Calculated properties

Calculations on Ti2ZrO6 (space group Immm) with DFT (PBE) yield a formation energy from the elements of -3.0 eV atom⁻¹.
Calculations on Be5ZnO6 (space group Cm) with DFT-LDA yield a formation energy from the elements of -2.8 eV atom⁻¹.
With revPBE, we obtain for Al2TaNbSe8 (space group C2/m) (remark: doubtful: it includes the strain energy of another functional's geometry) a formation energy from the elements of -0.5 eV atom⁻¹.
Calculations on ScMoGa2 (space group Pmm2) with DFT (PBEsol) yield a formation energy from the elements of -0.2 eV atom⁻¹.
In experiments on ScN (Fm-3m), the formation enthalpy is -68 kcal/mol, or -1.47 eV/atom (298 K). With optB88-vdW, we obtain for B1 ScN a formation energy from the elements of -2.3 eV atom⁻¹.
Calculations on Hf2ZrMoSi4 (space group Pmmm) with DFT (PBE) yield a formation energy from the elements of -0.4 eV atom⁻¹.
Calculations on In2NAs (space group P3m1) with DFT (PBEsol) yield a formation energy from the elements of 0.1 eV atom⁻¹.
With AM05, we obtain for ThCoAl4 (space group Cmcm) (remark: doubtful: it includes the strain energy of another functional's geometry) a formation energy from the elements of -0.5 eV atom⁻¹.
With r2SCAN meta-GGA, we obtain for Ca3BN3 (space group P4/mmm) a formation energy from the elements of -1.3 eV atom⁻¹.
Calculations on HfTi2O6 (space group C2) with r2SCAN meta-GGA (remark: doubtful: it includes the strain energy of another functional's geometry) yield a formation energy from the elements of -3.3 eV atom⁻¹.
Measurements on SnO2 (cassiterite, P42/mnm) find a formation enthalpy of -580.8 kJ/mol (298.15 K). With DFT (PBE), we obtain for SnO2 (space group P42/nmc) a formation energy from the elements of -1.3 eV atom⁻¹.
Calculations on Hg10SSe8Te (space group Cm) with DFT (PBEsol) yield a formation energy from the elements of -0.2 eV atom⁻¹.
With DFT-LDA, we obtain for InBAl2N4 (space group P3m1) (remark: doubtful: it includes the strain energy of another functional's geometry) a formation energy from the elements of -0.9 eV atom⁻¹.
As measured, HgS (cinnabar (red), P3121) has a formation enthalpy of -13.9 kcal/mol. With rev-vdW-DF2, we obtain for wurtzite HgS (space group P63mc) a formation energy from the elements of -0.2 eV atom⁻¹.
Calculations on La2BiAlO6 (space group C2/m) with DFT (PBEsol) (remark: doubtful: it includes the strain energy of another functional's geometry) yield a formation energy from the elements of -2.9 eV atom⁻¹.
With revPBE+D3(BJ), we obtain for MgCdSe2 (space group I-42d) a formation energy from the elements of -0.9 eV atom⁻¹.